Simulation summary

The Al_Hf–Al_Hf pair in monoclinic hafnium dioxide (charge 0, atom: Hf with 6 O at 1.98 to 2.24 Å, 3.6 Å from the defect) was studied in r2SCAN, where its ground-state Bader charge of Hf equals 2.61 e and its defect-induced change in the Bader charge on hafnium equals -0.04 e. Within PBE0-D3(BJ)//ωB97X-D3(BJ), electron attachment to an isolated Al(OH)2 molecule with dissociation into neutral Al(OH) and the OH⁻ anion (remark: not checked against measurements) is found to have a minimum energy thermochemically required for the reaction at 0 K of 1.78 eV.